{"formula": "CdAlGaSe3Te", "sg": "P1", "xc": "DFT-LDA", "remark": "doubtful: it includes the strain energy of another functional's geometry", "formation energy referenced to the P1 phases of CdGa₂Se₃Te and CdAl₂Se₃Te [meV/atom]": 2.760}